DFT results

compound & space group & case & theory & remark & axial hyperfine parameter b of ⁹¹Zr (defined by A∥ = a + 2b) [MHz] \\
\hline
HfO4Zr & Pc & defect pair of a F atom occupying an O lattice site and an Y atom occupying a Zr lattice site, polar orthorhombic phase, Hf and Zr in alternate (001) planes, charge +1, spin 1/2, on the O site with 1 Hf and 2 Zr at a mean 2.11 Å, about C1 symmetry, nucleus: Zr with 7 O at 1.99 to 2.27 Å, 3.11 Å from the atom with the most spin & r2SCAN on HSE06 geometries & a lower, rearranged state exists; the isotropic part lacks core polarization; in a test radical the isotropic part was over 25% off the all-electron value & -0.41 \\